Computed values

compound & method & r(As-C) between the central atom and the ligand [Å] & r(As-Cl) between the central atom and the ligand [Å] & q$_{IAO}$ of the central As [e] & q$_{Bader}$(As), central atom [e] \\
\hline
gaseous As(iPr)Cl2 & PBE0-D3(BJ) & 1.977 & 2.186 & 0.71 & 1.17 \\